r2SCAN gives keatite (silicon dioxide) a r2SCAN Eg w/o SOC of 6.36 eV. When SiO2 (phase not stated) is measured, the band gap is 9.0 eV (300 K).
r2SCAN gives Sr₅Sb₂O₂ in #46 a r2SCAN Eg w/o SOC of 1.73 eV.
r2SCAN predicts that CuNa₂RbO₂ in #107 has a r2SCAN Eg w/o SOC of 2.04 eV.
r2SCAN gives ZnYCsCl₆ in #149 a r2SCAN Eg w/o SOC of 4.97 eV.
r2SCAN predicts that TlAsF₄ in #5 has a r2SCAN Eg w/o SOC of 4.83 eV.